Computed values

At the DFT (r2SCAN) level, HfAu4Al2 [R-3m] shows an interband ε2 (3 eV) of 10 and an interband ε2 (5 eV) of 6.2.
According to r2SCAN+rVV10, V3InSb5 [P6/mmm] has an interband ε2 (0.5 eV) of 45, an interband ε2 (0.75 eV) of 43, an interband ε2 (1 eV) of 28, an interband ε2 (1.25 eV) of 23, an interband ε2 (1.5 eV) of 25 and an interband ε2 (2 eV) of 19.
According to DFT (r2SCAN), MgTiCu4Zn2 [P4/mmm] has an interband ε2 (3 eV) of 22 and an interband ε2 (5 eV) of 10.
At the DFT (r2SCAN) level, Ni2PtSn [P4/mmm] shows an interband ε2 (3 eV) of 12 and an interband ε2 (5 eV) of 7.5.
At the DFT (r2SCAN) level, MgCu8Sn3 [P3m1] shows an interband ε2 (0.5 eV) of 123, an interband ε2 (0.75 eV) of 86, an interband ε2 (1 eV) of 62, an interband ε2 (1.25 eV) of 51, an interband ε2 (1.5 eV) of 43 and an interband ε2 (2 eV) of 24.
According to DFT (r2SCAN), Sc6MgSb2 [P-62m] has an interband ε2 (0.5 eV) of 61, an interband ε2 (0.75 eV) of 27, an interband ε2 (1 eV) of 19, an interband ε2 (1.25 eV) of 18, an interband ε2 (1.5 eV) of 21 and an interband ε2 (2 eV) of 12.
At the r2SCAN+rVV10 level, La2BiSb [R-3m] shows an interband ε2 (0.5 eV) of 5.6, an interband ε2 (0.75 eV) of 12, an interband ε2 (1 eV) of 12, an interband ε2 (1.25 eV) of 13, an interband ε2 (1.5 eV) of 12 and an interband ε2 (2 eV) of 9.3.
At the DFT (r2SCAN) level, Ru2NbSn [I4/mmm] shows an interband ε2 (0.5 eV) of 23, an interband ε2 (0.75 eV) of 17, an interband ε2 (1 eV) of 15, an interband ε2 (1.25 eV) of 6.6, an interband ε2 (1.5 eV) of 8.3 and an interband ε2 (2 eV) of 19.